{"compound": "ScSbGa2O6", "space_group": "R3, rhombohedral", "method": "r2SCAN meta-GGA", "density [g/cm³]": 5.910, "mean distance to the nearest neighbour [Å]": 1.977, "lattice constant a [Å]": 5.349, "lattice constant c [Å]": 27.36, "mean distance from the Ga site to its 6 nearest neighbours [Å]": 2.021}
{"compound": "thiourea (CH4N2S) phase VI", "space_group": "Pnma", "system": "at 3 GPa", "method": "r2SCAN+D3(BJ)", "volume [Å³/atom]": 9.0}
{"compound": "double perovskite Ca2CoWO6", "system": "FM ordering", "method": "SOGGA", "net moment [μB/atom]": 0.30}
{"compound": "ZrCoGa2", "space_group": "Cmcm, orthorhombic", "method": "HSE06 hybrid DFT", "volume [Å³/atom]": 15.1}